Relaxed structures from a DFT study of Hf(NMe2)4 adsorbed on bare Ni(100)

They can include metastable forms and reference structures, such as a clean host or a free molecule. Learned potentials proposed many of the starting structures, and made any amorphous part.

A slab (C8H24HfN4Ni64, net moment 48 μB), relaxed in r2SCAN+rVV10 with the first 32 atoms held:
101
Lattice="9.8011 0 0 0 9.8011 0 0 0 29" pbc="T T F"
Ni 1.225 1.225 5
Ni 3.675 1.225 5
Ni 6.126 1.225 5
Ni 8.576 1.225 5
Ni 1.225 3.675 5
Ni 3.675 3.675 5
Ni 6.126 3.675 5
Ni 8.576 3.675 5
Ni 1.225 6.126 5
Ni 3.675 6.126 5
Ni 6.126 6.126 5
Ni 8.576 6.126 5
Ni 1.225 8.576 5
Ni 3.675 8.576 5
Ni 6.126 8.576 5
Ni 8.576 8.576 5
Ni 0 0 6.733
Ni 2.45 0 6.733
Ni 4.901 0 6.733
Ni 7.351 0 6.733
Ni 0 2.45 6.733
Ni 2.45 2.45 6.733
Ni 4.901 2.45 6.733
Ni 7.351 2.45 6.733
Ni 0 4.901 6.733
Ni 2.45 4.901 6.733
Ni 4.901 4.901 6.733
Ni 7.351 4.901 6.733
Ni 0 7.351 6.733
Ni 2.45 7.351 6.733
Ni 4.901 7.351 6.733
Ni 7.351 7.351 6.733
Ni 1.223 1.236 8.473
Ni 3.683 1.225 8.486
Ni 6.154 1.206 8.52
Ni 8.557 1.218 8.531
Ni 1.212 3.677 8.483
Ni 3.681 3.669 8.481
Ni 6.156 3.687 8.52
Ni 8.565 3.684 8.539
Ni 1.226 6.113 8.471
Ni 3.691 6.141 8.509
Ni 6.106 6.116 8.492
Ni 8.582 6.087 8.486
Ni 1.229 8.589 8.462
Ni 3.689 8.561 8.513
Ni 6.096 8.585 8.497
Ni 8.57 8.616 8.475
Ni 7.36 7.355 10.011
Ni 0.036 0.002 10.148
Ni 2.452 0.012 10.131
Ni 4.896 0.016 10.149
Ni 0.004 2.438 10.15
Ni 2.467 4.896 10.123
Ni 4.916 4.865 10.143
Ni 2.397 7.35 10.123
Ni 9.778 7.376 10.092
Ni 4.908 2.445 10.151
Ni 7.348 2.446 10.183
Ni 2.455 2.452 10.155
Ni 0.07 4.882 10.216
Ni 7.327 5.003 10.425
Ni 4.888 7.337 10.396
Ni 7.327 9.702 10.444
H 9.7 4.585 12.065
H 9.589 6.399 12.167
N 7.725 5.38 12.366
H 3.026 5.753 12.429
N 4.55 7.228 12.409
H 9.585 8.937 12.37
N 7.511 9.369 12.418
H 4.662 5.107 12.462
Hf 6.681 7.34 12.485
H 2.596 8.026 12.485
H 3.869 9.237 12.486
H 9.193 0.849 12.613
C 9.17 5.458 12.555
C 4.035 5.922 12.842
H 5.578 0.279 12.922
H 6.827 1.504 12.941
C 3.606 8.25 12.87
C 8.883 9.625 12.865
H 7.849 3.384 13.035
H 6.21 4.027 12.989
C 6.623 0.456 13.184
C 7.244 4.282 13.219
H 9.457 5.364 13.611
H 3.983 5.85 13.937
H 3.55 8.287 13.966
H 8.978 9.504 13.953
H 6.753 0.299 14.264
H 7.322 4.55 14.281
H 8.864 7.307 14.418
N 6.753 7.289 14.561
H 4.748 7.321 15.187
C 8.069 7.253 15.167
C 5.753 7.286 15.6
H 8.231 6.331 15.749
H 8.222 8.097 15.857
H 5.824 6.385 16.23
H 5.865 8.152 16.273

A slab (C8H24HfN4Ni64, net moment 48 μB), relaxed in r2SCAN+rVV10 with the first 32 atoms held:
101
Lattice="9.8011 0 0 0 9.8011 0 0 0 29" pbc="T T F"
Ni 1.225 1.225 5
Ni 3.675 1.225 5
Ni 6.126 1.225 5
Ni 8.576 1.225 5
Ni 1.225 3.675 5
Ni 3.675 3.675 5
Ni 6.126 3.675 5
Ni 8.576 3.675 5
Ni 1.225 6.126 5
Ni 3.675 6.126 5
Ni 6.126 6.126 5
Ni 8.576 6.126 5
Ni 1.225 8.576 5
Ni 3.675 8.576 5
Ni 6.126 8.576 5
Ni 8.576 8.576 5
Ni 0 0 6.733
Ni 2.45 0 6.733
Ni 4.901 0 6.733
Ni 7.351 0 6.733
Ni 0 2.45 6.733
Ni 2.45 2.45 6.733
Ni 4.901 2.45 6.733
Ni 7.351 2.45 6.733
Ni 0 4.901 6.733
Ni 2.45 4.901 6.733
Ni 4.901 4.901 6.733
Ni 7.351 4.901 6.733
Ni 0 7.351 6.733
Ni 2.45 7.351 6.733
Ni 4.901 7.351 6.733
Ni 7.351 7.351 6.733
Ni 1.202 1.204 8.511
Ni 3.665 1.23 8.476
Ni 6.121 1.231 8.478
Ni 8.586 1.201 8.501
Ni 1.236 3.671 8.461
Ni 3.683 3.668 8.459
Ni 6.121 3.686 8.475
Ni 8.567 3.682 8.46
Ni 1.215 6.136 8.496
Ni 3.683 6.114 8.461
Ni 6.149 6.147 8.511
Ni 3.671 8.584 8.462
Ni 6.15 8.563 8.501
Ni 8.577 6.173 8.56
Ni 1.181 8.576 8.561
Ni 8.6 8.552 8.598
Ni 2.46 0.002 10.136
Ni 4.885 0.019 10.122
Ni 7.325 0.017 10.131
Ni 0.004 2.475 10.115
Ni 2.452 2.456 10.137
Ni 7.337 2.469 10.122
Ni 2.468 4.885 10.11
Ni 4.897 4.897 10.14
Ni 7.349 4.889 10.138
Ni 9.793 4.855 10.121
Ni 4.882 7.342 10.119
Ni 2.502 7.352 10.12
Ni 4.894 2.458 10.156
Ni 9.746 0.061 10.441
Ni 0.107 7.26 10.45
Ni 7.304 7.393 10.448
H 8.692 2.465 12.34
H 9.277 5.003 12.337
H 2.645 6.682 12.267
H 4.751 7.948 12.314
N 9.568 0.522 12.409
H 1.237 4.843 12.442
N 0.538 6.838 12.421
N 6.837 7.551 12.42
H 5.774 9.39 12.401
H 7.537 1.15 12.516
H 1.876 0.398 12.623
Hf 8.84 8.307 12.61
H 5.742 5.758 12.705
H 2.051 8.308 12.66
C 8.538 1.482 12.822
H 1.219 2.01 12.793
C 0.375 5.431 12.795
H 7.485 5.571 12.832
C 1.882 7.247 12.84
C 5.671 8.362 12.769
C 1.027 0.953 13.026
C 6.66 6.243 13.069
H 8.557 1.629 13.91
H 0.304 5.309 13.885
H 2.054 7.033 13.902
H 5.517 8.379 13.857
H 0.99 0.826 14.118
H 6.6 6.359 14.16
H 7.272 9.613 14.588
N 8.877 8.234 14.68
H 0.577 6.878 15.245
C 7.876 9.066 15.32
C 9.63 7.531 15.689
H 7.179 8.47 15.931
H 8.329 0.017 15.985
H 8.976 6.907 16.321
H 0.352 8.226 16.366

A slab (C8H24HfN4Ni64, net moment 48.1 μB), relaxed in r2SCAN+rVV10 with the first 32 atoms held:
101
Lattice="9.8011 0 0 0 9.8011 0 0 0 29" pbc="T T F"
Ni 1.225 1.225 5
Ni 3.675 1.225 5
Ni 6.126 1.225 5
Ni 8.576 1.225 5
Ni 1.225 3.675 5
Ni 3.675 3.675 5
Ni 6.126 3.675 5
Ni 8.576 3.675 5
Ni 1.225 6.126 5
Ni 3.675 6.126 5
Ni 6.126 6.126 5
Ni 8.576 6.126 5
Ni 1.225 8.576 5
Ni 3.675 8.576 5
Ni 6.126 8.576 5
Ni 8.576 8.576 5
Ni 0 0 6.733
Ni 2.45 0 6.733
Ni 4.901 0 6.733
Ni 7.351 0 6.733
Ni 0 2.45 6.733
Ni 2.45 2.45 6.733
Ni 4.901 2.45 6.733
Ni 7.351 2.45 6.733
Ni 0 4.901 6.733
Ni 2.45 4.901 6.733
Ni 4.901 4.901 6.733
Ni 7.351 4.901 6.733
Ni 0 7.351 6.733
Ni 2.45 7.351 6.733
Ni 4.901 7.351 6.733
Ni 7.351 7.351 6.733
Ni 1.231 1.232 8.482
Ni 3.675 1.226 8.5
Ni 6.12 1.219 8.483
Ni 8.576 1.225 8.46
Ni 1.221 3.672 8.541
Ni 3.635 3.686 8.509
Ni 6.118 3.681 8.469
Ni 8.581 3.681 8.482
Ni 1.237 6.087 8.506
Ni 3.676 6.126 8.507
Ni 8.575 6.126 8.499
Ni 6.114 6.165 8.509
Ni 1.233 8.57 8.466
Ni 3.716 8.565 8.507
Ni 6.13 8.579 8.542
Ni 8.57 8.571 8.481
Ni 7.393 0.042 10.133
Ni 9.759 2.409 10.133
Ni 4.914 2.49 10.126
Ni 7.339 2.462 10.142
Ni 4.888 4.909 10.147
Ni 7.307 4.888 10.124
Ni 2.462 7.343 10.147
Ni 0.045 7.363 10.123
Ni 0.012 9.789 10.14
Ni 2.437 9.761 10.125
Ni 4.893 0.086 10.234
Ni 2.458 2.364 10.237
Ni 9.711 4.907 10.231
Ni 7.442 7.345 10.235
Ni 2.472 4.932 10.367
Ni 4.877 7.321 10.367
H 1.763 2.454 11.962
H 0.003 4.165 11.987
H 7.349 8.087 11.984
H 5.588 9.797 11.962
N 2.094 4.555 12.271
N 5.258 7.696 12.271
H 6.905 6.382 12.444
H 3.456 2.954 12.461
H 0.448 5.868 12.45
H 3.897 9.297 12.465
C 2.394 3.172 12.585
H 6.442 4.359 12.558
C 0.707 4.819 12.596
Hf 3.675 6.126 12.559
C 6.646 7.431 12.592
H 0.913 7.892 12.557
C 4.96 9.079 12.586
C 1.335 8.094 13.548
H 2.098 2.908 13.611
H 5.856 3.073 13.602
C 6.021 4.163 13.551
H 0.468 4.547 13.636
H 6.889 7.702 13.631
H 1.505 9.183 13.591
H 5.258 9.341 13.613
N 4.79 4.89 13.752
N 2.563 7.362 13.754
H 6.779 4.415 14.311
H 0.578 7.849 14.31
C 4.187 4.528 15.022
C 3.165 7.726 15.024
H 4.048 3.439 15.099
H 3.202 4.992 15.143
H 4.149 7.262 15.146
H 3.304 8.816 15.098
H 4.808 4.838 15.877
H 2.542 7.419 15.878

A slab (C8H24HfN4Ni64, net moment 48 μB), relaxed in r2SCAN+rVV10 with the first 32 atoms held:
101
Lattice="9.8011 0 0 0 9.8011 0 0 0 29" pbc="T T F"
Ni 1.225 1.225 5
Ni 3.675 1.225 5
Ni 6.126 1.225 5
Ni 8.576 1.225 5
Ni 1.225 3.675 5
Ni 3.675 3.675 5
Ni 6.126 3.675 5
Ni 8.576 3.675 5
Ni 1.225 6.126 5
Ni 3.675 6.126 5
Ni 6.126 6.126 5
Ni 8.576 6.126 5
Ni 1.225 8.576 5
Ni 3.675 8.576 5
Ni 6.126 8.576 5
Ni 8.576 8.576 5
Ni 0 0 6.733
Ni 2.45 0 6.733
Ni 4.901 0 6.733
Ni 7.351 0 6.733
Ni 0 2.45 6.733
Ni 2.45 2.45 6.733
Ni 4.901 2.45 6.733
Ni 7.351 2.45 6.733
Ni 0 4.901 6.733
Ni 2.45 4.901 6.733
Ni 4.901 4.901 6.733
Ni 7.351 4.901 6.733
Ni 0 7.351 6.733
Ni 2.45 7.351 6.733
Ni 4.901 7.351 6.733
Ni 7.351 7.351 6.733
Ni 1.233 1.217 8.46
Ni 3.67 1.236 8.475
Ni 6.117 1.231 8.46
Ni 8.588 1.221 8.461
Ni 1.232 3.664 8.461
Ni 3.698 3.697 8.511
Ni 8.566 3.686 8.496
Ni 1.22 6.134 8.462
Ni 3.7 6.113 8.501
Ni 1.214 8.581 8.476
Ni 3.67 8.582 8.478
Ni 6.136 8.552 8.5
Ni 8.553 8.555 8.511
Ni 6.127 3.722 8.56
Ni 6.149 6.102 8.599
Ni 8.531 6.125 8.561
Ni 0.002 0.006 10.138
Ni 4.886 0.018 10.122
Ni 7.354 0.024 10.115
Ni 0.018 2.434 10.111
Ni 2.446 2.447 10.14
Ni 4.899 2.439 10.138
Ni 7.344 2.405 10.12
Ni 0.05 4.902 10.121
Ni 2.431 4.892 10.119
Ni 0.01 7.352 10.137
Ni 2.435 7.37 10.121
Ni 4.875 7.369 10.131
Ni 2.444 0.008 10.156
Ni 4.852 4.944 10.447
Ni 7.295 7.412 10.441
Ni 7.457 4.808 10.451
H 6.268 0.028 12.337
H 0.19 4.204 12.279
H 2.303 5.53 12.32
H 8.56 2.385 12.43
H 6.8 2.567 12.352
N 7.886 4.389 12.423
N 4.384 5.102 12.419
H 3.347 6.956 12.408
N 7.119 7.875 12.408
H 5.095 8.529 12.509
H 9.416 5.841 12.649
Hf 6.387 5.86 12.609
H 9.227 7.73 12.625
H 3.257 3.331 12.71
C 7.711 2.984 12.797
H 4.996 3.107 12.81
C 9.233 4.785 12.842
C 3.23 5.929 12.774
C 6.1 8.848 12.818
H 8.585 9.349 12.795
C 8.383 8.294 13.026
C 4.189 3.795 13.063
H 7.655 2.859 13.888
H 9.398 4.584 13.908
H 3.08 5.944 13.862
H 6.118 8.995 13.906
H 8.344 8.167 14.118
H 4.146 3.906 14.156
H 4.831 7.191 14.593
N 6.42 5.792 14.679
H 7.91 4.422 15.241
C 5.43 6.636 15.322
C 7.165 5.079 15.686
H 4.727 6.048 15.934
H 5.894 7.38 15.988
H 6.506 4.456 16.313
H 7.692 5.766 16.368

The free adsorbate (C8H24HfN4), relaxed in r2SCAN+rVV10:
37
C8H24HfN4
Hf 0.008 -0.016 0.002
C 0.542 2.943 0.221
N 0.97 1.726 -0.439
C 2.099 1.952 -1.311
H 1.351 3.392 0.818
H 0.207 3.704 -0.5
H -0.293 2.744 0.902
H 2.41 1.02 -1.788
H 2.966 2.351 -0.762
H 1.861 2.676 -2.106
C -2.48 -1.304 -1.197
N -1.815 -0.05 -0.905
C -2.565 1.082 -1.401
H -2.634 -1.444 -2.278
H -1.887 -2.15 -0.836
H -3.468 -1.363 -0.718
H -2.044 2.017 -1.181
H -3.565 1.138 -0.944
H -2.71 1.031 -2.491
C 1.2 -1.788 -2.055
N 1.107 -1.607 -0.62
C 1.793 -2.647 0.11
H 0.648 -1 -2.583
H 0.776 -2.751 -2.376
H 2.241 -1.752 -2.408
H 1.696 -2.484 1.185
H 1.383 -3.642 -0.119
H 2.865 -2.676 -0.135
C 0.865 0.178 2.859
N -0.269 -0.135 2.012
C -1.457 -0.425 2.783
H 1.748 0.414 2.254
H 0.669 1.046 3.505
H 1.131 -0.665 3.514
H -2.295 -0.647 2.121
H -1.308 -1.289 3.447
H -1.746 0.425 3.42

A slab (C8H24HfN4Ni64, net moment 39.4 μB), relaxed in rev-vdW-DF2 with the first 32 atoms held:
101
Lattice="9.8913 0 0 0 9.8913 0 0 0 29.2668" pbc="T T F"
Ni 1.236 1.236 5.046
Ni 3.709 1.236 5.046
Ni 6.182 1.236 5.046
Ni 8.655 1.236 5.046
Ni 1.236 3.709 5.046
Ni 3.709 3.709 5.046
Ni 6.182 3.709 5.046
Ni 8.655 3.709 5.046
Ni 1.236 6.182 5.046
Ni 3.709 6.182 5.046
Ni 6.182 6.182 5.046
Ni 8.655 6.182 5.046
Ni 1.236 8.655 5.046
Ni 3.709 8.655 5.046
Ni 6.182 8.655 5.046
Ni 8.655 8.655 5.046
Ni 0 0 6.795
Ni 2.473 0 6.795
Ni 4.946 0 6.795
Ni 7.419 0 6.795
Ni 0 2.473 6.795
Ni 2.473 2.473 6.795
Ni 4.946 2.473 6.795
Ni 7.419 2.473 6.795
Ni 0 4.946 6.795
Ni 2.473 4.946 6.795
Ni 4.946 4.946 6.795
Ni 7.419 4.946 6.795
Ni 0 7.419 6.795
Ni 2.473 7.419 6.795
Ni 4.946 7.419 6.795
Ni 7.419 7.419 6.795
Ni 1.231 1.244 8.548
Ni 1.234 3.702 8.547
Ni 3.721 3.708 8.55
Ni 8.65 6.148 8.547
Ni 1.238 6.175 8.536
Ni 1.236 8.663 8.532
Ni 8.643 8.693 8.542
Ni 3.718 1.235 8.551
Ni 6.211 1.218 8.597
Ni 8.633 1.23 8.595
Ni 6.217 3.728 8.596
Ni 8.639 3.719 8.594
Ni 3.728 6.197 8.576
Ni 6.164 6.175 8.579
Ni 3.724 8.635 8.577
Ni 6.155 8.661 8.579
Ni 7.432 7.428 10.125
Ni 2.471 0.011 10.222
Ni 4.931 0.015 10.242
Ni 2.478 2.474 10.25
Ni 4.946 2.469 10.25
Ni 0.038 4.931 10.239
Ni 2.478 4.938 10.221
Ni 4.955 4.914 10.239
Ni 2.416 7.418 10.212
Ni 9.871 7.43 10.194
Ni 0.025 9.89 10.23
Ni 0.006 2.469 10.251
Ni 7.423 2.481 10.273
Ni 7.432 5.061 10.535
Ni 4.91 7.405 10.51
Ni 7.397 9.804 10.522
H 9.745 4.765 12.389
H 9.57 6.548 12.436
N 7.718 5.473 12.489
H 2.976 5.872 12.515
N 4.545 7.315 12.525
H 9.605 8.998 12.529
N 7.531 9.49 12.499
H 4.605 5.181 12.594
Hf 6.685 7.443 12.596
H 2.605 8.181 12.577
H 3.929 9.356 12.618
H 9.25 0.852 12.677
C 9.146 5.604 12.828
H 5.605 0.422 12.904
H 6.935 1.574 13.018
H 6.182 4.077 12.992
C 3.986 6.019 12.954
C 3.622 8.366 12.984
C 8.906 9.732 12.971
C 6.649 0.53 13.231
H 7.839 3.481 13.203
C 7.19 4.368 13.314
H 9.302 5.561 13.922
H 3.9 5.958 14.055
H 3.549 8.388 14.088
H 8.963 9.668 14.074
H 6.712 0.35 14.322
H 7.164 4.658 14.383
N 6.792 7.439 14.691
H 8.919 7.565 14.675
H 4.749 7.353 15.242
C 8.075 7.497 15.376
C 5.745 7.394 15.692
H 8.241 6.599 16.009
H 8.135 8.377 16.051
H 5.851 6.508 16.354
H 5.777 8.287 16.352

A slab (C8H24HfN4Ni64, net moment 39.8 μB), relaxed in vdW-DF2 with the first 32 atoms held:
101
Lattice="10.2343 0 0 0 10.2343 0 0 0 30.2818" pbc="T T F"
Ni 1.279 1.279 5.221
Ni 3.837 1.279 5.221
Ni 6.397 1.279 5.221
Ni 8.955 1.279 5.221
Ni 1.279 3.837 5.221
Ni 3.837 3.837 5.221
Ni 6.397 3.837 5.221
Ni 8.955 3.837 5.221
Ni 1.279 6.397 5.221
Ni 3.837 6.397 5.221
Ni 6.397 6.397 5.221
Ni 8.955 6.397 5.221
Ni 1.279 8.955 5.221
Ni 3.837 8.955 5.221
Ni 6.397 8.955 5.221
Ni 8.955 8.955 5.221
Ni 0 0 7.031
Ni 2.558 0 7.031
Ni 5.118 0 7.031
Ni 7.676 0 7.031
Ni 0 2.558 7.031
Ni 2.558 2.558 7.031
Ni 5.118 2.558 7.031
Ni 7.676 2.558 7.031
Ni 0 5.118 7.031
Ni 2.558 5.118 7.031
Ni 5.118 5.118 7.031
Ni 7.676 5.118 7.031
Ni 0 7.676 7.031
Ni 2.558 7.676 7.031
Ni 5.118 7.676 7.031
Ni 7.676 7.676 7.031
Ni 1.279 1.292 8.836
Ni 3.851 1.281 8.844
Ni 1.277 3.827 8.838
Ni 3.849 3.837 8.844
Ni 1.277 6.389 8.822
Ni 1.279 8.962 8.822
Ni 6.437 1.256 8.898
Ni 8.931 1.268 8.894
Ni 8.928 3.847 8.896
Ni 6.435 3.862 8.9
Ni 3.862 6.421 8.88
Ni 6.374 6.397 8.894
Ni 8.929 6.361 8.852
Ni 3.865 8.934 8.881
Ni 6.379 8.955 8.895
Ni 8.932 8.987 8.853
Ni 2.496 7.676 10.546
Ni 7.682 7.67 10.522
Ni 10.216 7.672 10.535
Ni 0.036 0.01 10.552
Ni 2.558 0.009 10.56
Ni 5.121 0.033 10.579
Ni 0.006 2.559 10.595
Ni 2.566 2.559 10.595
Ni 5.121 2.56 10.594
Ni 7.682 2.553 10.623
Ni 0.031 5.113 10.554
Ni 2.555 5.108 10.562
Ni 5.107 5.092 10.581
Ni 5.083 7.681 10.935
Ni 7.661 5.235 10.965
Ni 7.686 10.099 10.977
N 7.807 5.6 13.03
N 7.881 9.685 13.035
H 9.832 0.348 13.124
H 9.682 4.558 13.149
H 9.826 6.319 13.107
H 2.907 6.599 13.107
N 4.728 7.717 13.071
Hf 6.89 7.66 13.146
H 9.844 8.817 13.055
H 3 8.975 13.091
H 4.525 9.847 13.141
H 4.359 5.611 13.184
H 6.012 4.49 13.406
H 6.186 0.689 13.474
C 9.226 5.493 13.497
C 3.919 6.545 13.527
C 4.015 8.957 13.505
C 9.315 9.678 13.47
H 7.496 3.577 13.639
H 7.744 1.475 13.697
C 7.204 0.53 13.822
C 7.032 4.559 13.778
H 9.275 5.499 14.592
H 3.838 6.523 14.621
H 3.941 9.01 14.599
H 9.387 9.653 14.564
H 7.186 0.276 14.891
H 7.011 4.789 14.853
H 9.134 7.58 15.308
N 6.998 7.656 15.273
H 4.943 7.735 15.82
C 8.287 7.611 15.991
C 5.926 7.702 16.278
H 8.351 6.723 16.64
H 8.414 8.493 16.638
H 5.959 6.819 16.937
H 6.024 8.588 16.926

A slab (Ni64, net moment 40.8 μB), relaxed in rev-vdW-DF2 with the first 32 atoms held:
64
Lattice="9.8913 0 0 0 9.8913 0 0 0 29.2668" pbc="T T F"
Ni 1.236 1.236 5.046
Ni 3.709 1.236 5.046
Ni 6.182 1.236 5.046
Ni 8.655 1.236 5.046
Ni 1.236 3.709 5.046
Ni 3.709 3.709 5.046
Ni 6.182 3.709 5.046
Ni 8.655 3.709 5.046
Ni 1.236 6.182 5.046
Ni 3.709 6.182 5.046
Ni 6.182 6.182 5.046
Ni 8.655 6.182 5.046
Ni 1.236 8.655 5.046
Ni 3.709 8.655 5.046
Ni 6.182 8.655 5.046
Ni 8.655 8.655 5.046
Ni 0 0 6.795
Ni 2.473 0 6.795
Ni 4.946 0 6.795
Ni 7.419 0 6.795
Ni 0 2.473 6.795
Ni 2.473 2.473 6.795
Ni 4.946 2.473 6.795
Ni 7.419 2.473 6.795
Ni 0 4.946 6.795
Ni 2.473 4.946 6.795
Ni 4.946 4.946 6.795
Ni 7.419 4.946 6.795
Ni 0 7.419 6.795
Ni 2.473 7.419 6.795
Ni 4.946 7.419 6.795
Ni 7.419 7.419 6.795
Ni 1.236 1.236 8.566
Ni 3.709 1.236 8.567
Ni 6.182 1.236 8.567
Ni 8.655 1.236 8.566
Ni 1.236 3.709 8.566
Ni 3.709 3.709 8.566
Ni 6.182 3.709 8.567
Ni 8.655 3.709 8.566
Ni 1.236 6.182 8.567
Ni 3.709 6.182 8.567
Ni 6.182 6.182 8.567
Ni 8.655 6.182 8.567
Ni 1.236 8.655 8.566
Ni 3.709 8.655 8.566
Ni 6.182 8.655 8.567
Ni 8.655 8.655 8.566
Ni 0 0 10.26
Ni 2.473 0 10.26
Ni 4.946 0 10.261
Ni 7.419 0 10.26
Ni 0 2.473 10.26
Ni 2.473 2.473 10.26
Ni 4.946 2.473 10.26
Ni 7.419 2.473 10.26
Ni 0 4.946 10.26
Ni 2.473 4.946 10.26
Ni 4.946 4.946 10.26
Ni 7.419 4.946 10.26
Ni 0 7.419 10.26
Ni 2.473 7.419 10.26
Ni 4.946 7.419 10.26
Ni 7.419 7.419 10.26

A slab (Ni64, net moment 40.5 μB), relaxed in vdW-DF2 with the first 32 atoms held:
64
Lattice="10.2343 0 0 0 10.2343 0 0 0 30.2818" pbc="T T F"
Ni 1.279 1.279 5.221
Ni 3.837 1.279 5.221
Ni 6.397 1.279 5.221
Ni 8.955 1.279 5.221
Ni 1.279 3.837 5.221
Ni 3.837 3.837 5.221
Ni 6.397 3.837 5.221
Ni 8.955 3.837 5.221
Ni 1.279 6.397 5.221
Ni 3.837 6.397 5.221
Ni 6.397 6.397 5.221
Ni 8.955 6.397 5.221
Ni 1.279 8.955 5.221
Ni 3.837 8.955 5.221
Ni 6.397 8.955 5.221
Ni 8.955 8.955 5.221
Ni 0 0 7.031
Ni 2.558 0 7.031
Ni 5.118 0 7.031
Ni 7.676 0 7.031
Ni 0 2.558 7.031
Ni 2.558 2.558 7.031
Ni 5.118 2.558 7.031
Ni 7.676 2.558 7.031
Ni 0 5.118 7.031
Ni 2.558 5.118 7.031
Ni 5.118 5.118 7.031
Ni 7.676 5.118 7.031
Ni 0 7.676 7.031
Ni 2.558 7.676 7.031
Ni 5.118 7.676 7.031
Ni 7.676 7.676 7.031
Ni 1.279 1.279 8.864
Ni 3.838 1.279 8.864
Ni 6.396 1.28 8.864
Ni 8.955 1.28 8.864
Ni 1.279 3.838 8.864
Ni 3.838 3.838 8.864
Ni 6.396 3.838 8.864
Ni 8.955 3.838 8.864
Ni 1.279 6.397 8.864
Ni 3.838 6.396 8.864
Ni 6.397 6.397 8.864
Ni 8.955 6.397 8.864
Ni 1.279 8.955 8.864
Ni 3.838 8.955 8.864
Ni 6.396 8.955 8.864
Ni 8.955 8.955 8.864
Ni 0 0 10.61
Ni 2.559 0 10.61
Ni 5.117 0 10.609
Ni 7.676 0.001 10.608
Ni 0 2.559 10.61
Ni 2.559 2.559 10.61
Ni 5.117 2.559 10.61
Ni 7.676 2.559 10.609
Ni 0 5.117 10.61
Ni 2.559 5.117 10.61
Ni 5.117 5.117 10.609
Ni 7.676 5.117 10.608
Ni 0 7.676 10.61
Ni 2.559 7.676 10.61
Ni 5.117 7.676 10.609
Ni 7.676 7.676 10.61
